Calculated properties

| formula | symmetry | case | theory | remark | result |
|---|---|---|---|---|---|
| Sc2WBiO8 | Cmmm | - | MACE-MPA-0 (machine-learned potential) | - | mean atomic volume 13.1 Å³ per atom |
| Sn4InAg15 | #123 | neutral tin antisite on the silver site (SnAg) (site 1 of 6), 40-atom cell | DFT-PBEsol | - | D(E) averaged from about 0.4 eV below to about 0.4 eV above E_F 0.308 states/eV per atom |
| RuCuBr6 | #12 | 2D sheet, 1 layer | rVV10 | - | energy of cleavage 0.35 J/m2 |
| SrS2 | #15 | - | hybrid DFT (HSE06) | - | minimum distance between any two atoms 2.109 angstrom |
| Y3Si (010) | #62 | 4.5 Å film | HSE12s | - | work function 2.95 eV |
| AsP3 | #160 | selenium substituting for arsenic (SeAs), 1 in 16 | rVV10 | doubtful | substitution energy 0.89 eV |
| Pt2Ni3Al5 | P4/mmm | (110) surface, 8.3 Å film | optPBE-vdW | - | D(E) averaged from about 0.2 eV below to about 0.2 eV above E_F 0.451 states/eV per atom |
| PdSrSb | #109 | - | DFT (r2SCAN) | - | mean atomic volume 27.2 Å³ per atom |